Computed values

Task: estimate the HSE06+D3 result for a freestanding sheet of Sr₂SnI₆ [C2/m, monoclinic] (2 layers).
Answer: average electron effective mass 0.49 mₑ